Calculated properties

According to HSE, B2AsBi (space group R3m) (on the lattice of B2AsSb) has a computed electronic band gap of 0.61 eV. According to HSE03, CuFeBr2I2 (space group P1) (+2% biaxial strain in the (001) plane, other dimensions held) (remark: doubtful) has a CBM effective mass of 8.08 m0. In the lab, SiO2 (P6222) shows a refractive index of 1.54 (high (β) quartz, at 589 nm, mean over directions, high-temperature form) and a size of the birefringence of 0.0076 (high quartz (α-quartz in the source's naming), high-temperature phase, stable above 575 C). In the lab, SiO2 (amorphous) shows an electronic permittivity of 2.13 (293 K, square of refractive index). According to GGA-PBEsol, β-quartz SiO2 has a lowest zone-center optical phonon frequency (negative if imaginary) of -65.14 1/cm, a ⟨ε∞⟩ of 2.370, a directionally averaged long-wavelength refractive index of 1.540 and a birefringence (ne − no) of 0.006. According to GGA-PBEsol, Co3Ga2Ge (space group Cmmm, #65) (FM spin arrangement) has a net magnetic moment μ of 0.24 Bohr magnetons per atom.